## Sc6SiTe3Se2 (space group C2/m, No. 12)
DFT (r2SCAN) results
formation energy: -1.45 eV/atom

## Sr2Bi2O5 (space group P2_1/c, No. 14)
hybrid DFT (HSE06) results
calculated minimum vertical gap between the valence and conduction bands: 3.17 eV
calculated energy gap including spin-orbit interaction: 2.94 eV
calculated lowest direct bandgap including spin-orbit interaction: 2.99 eV

## MgNi2Ga3 (space group Cmcm, No. 63)
DFT (r2SCAN) results
CIELAB lightness L*: 77
color coordinate a*: 2
color parameter b*: 3
C* (CIELAB color): 4

## C17H19IrOS (space group P-1, No. 2)
r²SCAN+rVV10 results
calculated minimum vertical gap between the valence and conduction bands: 2.06 eV
calculated energy gap including spin-orbit interaction: 2.02 eV

## C26H28CoN6O8 (space group P-1, No. 2)
r²SCAN+rVV10 shifted to the HSE06 gap results
energy at which direct absorption first reaches 1 per micrometre: 3.32 eV
calculated absorption edge offset above E_g: 0.01 eV
energy at which direct absorption first reaches 10 per micrometre: 5.50 eV
α_dir(589 nm): 0.00 per μm
ideal PCE at 0.5 μm absorber thickness (direct transitions only): 1.8 %

## UTcS3 (space group Pnma, No. 62)
hybrid DFT (HSE06) results
calculated energy band gap: 0.40 eV

## NaSrMg2F7 (space group Imma, No. 74)
DFT (r2SCAN) results
hole effective mass along [010]: 11 m_e
hole eff. mass (c direction): 19 m_e
hole effective mass along the a axis: 31 m_e

## Cs2AgSe6 (space group P-1)
r²SCAN+rVV10 results
plasma energy ħω_p: 1.47 eV
√⟨v_F²⟩: 3.61 ×10⁵ m/s
product of electrical resistivity ρ and carrier mean free path λ: 82.8 ×10⁻¹⁶ Ω m²
smallest principal plasma frequency: 0.20 eV
largest principal value of ω_p: 2.47 eV
electrical resistivity times electron mean free path (ρ·λ) for transport along the best axis: 29.6 ×10⁻¹⁶ Ω m²

## SrZnGa (space group Imm2)
DFT (r2SCAN) results
elastic modulus c11: 105 GPa
elastic modulus c12: 16.5 GPa
elastic modulus c13: 33.7 GPa
elastic modulus c22: 70.6 GPa
elastic modulus c23: 26.6 GPa
elastic modulus c33: 73.0 GPa

## Ba2MgPt4Sb3 (space group P-4m2)
DFT (r2SCAN) results
imaginary dielectric function ε_2 (interband only) at 3 eV: 9.3
imaginary dielectric function ε_2 (interband only) at 5 eV: 6.3

## CH2O2·HF (space group Pnma, No. 62)
r²SCAN+rVV10 results
d_NN(H–F): 0.97 Å
d_NN(H–O): 1.01 Å
d_NN(C–H): 1.09 Å
d_NN(C–O): 1.24 Å

## Sr2InNbO6 (space group P2_1/c, No. 14)
DFT (r2SCAN) results
absolute value of the nuclear quadrupole coupling constant of indium: 16.8 MHz
highest pure quadrupole resonance frequency of indium: 2.77 MHz
niobium electric field gradient (V_zz): 0.80 ×10²¹ V/m²
Nb quadrupolar asymmetry parameter η_Q: 0.65
absolute value of the nuclear quadrupole coupling constant of niobium: 6.18 MHz
highest pure quadrupole resonance frequency of niobium: 0.993 MHz

## MgRh5 (space group Cmmm)
DFT (r2SCAN) results
bandwidth of hyperbolic dispersion: 0.00 eV
mean interband ε″ (800–2500 nm): 92

## Sr2PdBi3 (space group Pmm2, No. 25)
r²SCAN+rVV10 results
formation energy: -0.68 eV/atom

## Sc2Mg (space group P-3m1, No. 164)
DFT (r2SCAN) results
scandium electric field gradient (V_zz): 0.64 ×10²¹ V/m²
Sc quadrupolar asymmetry parameter η_Q: 0.00
absolute value of the nuclear quadrupole coupling constant of scandium: 3.42 MHz
highest pure quadrupole resonance frequency of scandium: 0.733 MHz
magnesium electric field gradient (V_zz): -1.67 ×10²¹ V/m²
Mg quadrupolar asymmetry parameter η_Q: 0.00

## C5H6BiCl4N (space group Cc, No. 9)
r²SCAN+rVV10 results
average N Bader charge: -1.34 e
average H Bader charge: 0.20 e
average Bi Bader charge: 1.73 e
average C Bader charge: 0.19 e
average Cl Bader charge: -0.64 e

## Hf3Zr3NiBi2 (space group P-62m, No. 189)
DFT (r2SCAN) results
unscreened free-carrier plasma energy ħω_p: 3.09 eV
smallest principal Drude plasma energy ħω_p: 1.36 eV
lowest plasmon energy: 17.48 eV
solar-weighted absorptance of an optically thick sample: 47 %
daylight transmittance of a 10 nm film: 25 %
bandwidth of hyperbolic dispersion: 0.21 eV

## C14H12O8S4 (space group P-1, No. 2)
r²SCAN+rVV10 results
pressure coefficient of the band gap dE_g/dP: -128 meV/GPa
calculated V(dE_g/dV): 1.51 eV
calculated logarithmic volume derivative of the minimum direct bandgap: 1.32 eV
hydrostatic bulk modulus: 11.8 GPa

## MnPd12Au5 (space group C2/m, No. 12)
DFT (r2SCAN) results
(ρλ)_max (worst transport axis): 11.7 ×10⁻¹⁶ Ω m²
spin polarization P of the electric current: 30 %

## YHfAs2 (space group R-3m)
DFT (r2SCAN) results
mean interband ε″ (800–2500 nm): 7.6

## RuPdZnSn (space group Pmmm, No. 47)
DFT (r2SCAN) results
D(E_F): 0.38 per eV per atom

## CsFeGaF6 (space group Imma, No. 74)
r²SCAN+U results
effective mass of electrons: 0.53 m_e

## GaNbS2 (space group P-6m2)
DFT (r2SCAN) results
plasma energy ħω_p: 2.93 eV
√⟨v_F²⟩: 4.38 ×10⁵ m/s
product of electrical resistivity ρ and carrier mean free path λ: 28.6 ×10⁻¹⁶ Ω m²
smallest principal plasma frequency: 2.69 eV
largest principal value of ω_p: 3.04 eV
electrical resistivity times electron mean free path (ρ·λ) for transport along the best axis: 27.2 ×10⁻¹⁶ Ω m²

## ZrPtGa (space group P-62m, No. 189)
DFT (r2SCAN) results
4p-projected electron count per Ga site in the occupied bands: 2.4
centre of gravity of the occupied Ga 4p states with respect to the Fermi energy: -3.37 eV